## TiN(111) with a full monolayer of O at the next-layer N lattice sites and 1/3 ML H bonded to O, tetrakis(dimethylamido)hafnium adsorbed, 0.93 nm² cell, gas at 10 Pa
transition-state theory on rev-vdW-DF2//r2SCAN+rVV10 results
remark: not checked against measurements; a lower, reacted state exists
lg θ_eq for molecular adsorption at 250 °C, with no reactions considered: -9.9

## clean (111) facet of Cu, tris(dimethylamino)(methyl)silane adsorbed, 0.88 nm² cell, gas at 10 Pa
transition-state theory on rev-vdW-DF2//r2SCAN+rVV10 results
remark: this method missed its lab check on desorption
lg θ_eq for molecular adsorption at 250 °C, with no reactions considered: -11.1

## bare W(110), Hf(NO3)4 adsorbed on a full inhibitor layer of aniline (bound by aniline → C6H6N* + ½ H2; 2.0 per nm²), less one molecule per cell,, 1.48 nm² cell, gas at 10 Pa
transition-state theory on optB88-vdW//r2SCAN+rVV10 results
remark: not checked against measurements; the adsorbed precursor is ionized, so this holds only at about one per cell; with estimated vibrations
lg θ_eq for molecular adsorption at 250 °C, with no reactions considered: -4.8

## β-Si3N4(0001) terminated with 6.0 Cl/nm² and 6.0 NH/nm², (dimethylamino)trimethylsilane adsorbed, 1.50 nm² cell, gas at 10 Pa
transition-state theory on ωB97M-V//r2SCAN+rVV10 results
remark: not checked against measurements
lg θ_eq for molecular adsorption at 250 °C, with no reactions considered: -8.6

## amorphous Al2O3 with 7.2 OH/nm², HCOOH adsorbed, 1.11 nm² cell, gas at 10 Pa
transition-state theory on r2SCAN+rVV10 results
remark: not checked against measurements; includes a surface proton's move; one patch of a glass that a learned potential made; the slab has a lower form
lg θ_eq for molecular adsorption at 250 °C, with no reactions considered: -1.0

## amorphous SiO2 with 4.1 OH/nm², (cyclopentadienyl)tris(dimethylamido)hafnium adsorbed on a full inhibitor layer of 1,2,4-triazole (bound by triazole + OH* → C2H2N3* + H2O; 3.4 per nm²), less one molecule per cell,, 1.45 nm² cell, gas at 10 Pa
transition-state theory on optB88-vdW//r2SCAN+rVV10 results
remark: not checked against measurements; one patch of a glass that a learned potential made; the slab has a lower form; with estimated vibrations
lg θ_eq for molecular adsorption at 250 °C, with no reactions considered: -4.7

## amorphous HfO2 with 6.7 OH/nm², HfCl4 adsorbed on a full inhibitor layer of butylphosphonic acid (bound by BuPO3H2 + OH* → PC4H10O3* + H2O; 3.3 per nm²), 1.19 nm² cell, gas at 10 Pa
transition-state theory on r2SCAN+rVV10 results
remark: not checked against measurements; it binds more strongly between the inhibitors; one patch of a glass that a learned potential made; rates may be too high at low temperature; with estimated vibrations
lg θ_eq for molecular adsorption at 250 °C, with no reactions considered: -1.5

## bare Ru(0001), tetraisopropoxohafnium adsorbed, 1.57 nm² cell, gas at 10 Pa
transition-state theory on optB88-vdW//r2SCAN+rVV10 results
remark: not checked against measurements
lg θ_eq for molecular adsorption at 250 °C, with no reactions considered: 0.0

## clean (110) facet of Mo, MoF6 adsorbed, 1.12 nm² cell, gas at 10 Pa
transition-state theory on r2SCAN+rVV10 results
lg θ_eq for molecular adsorption at 250 °C, with no reactions considered: 0.0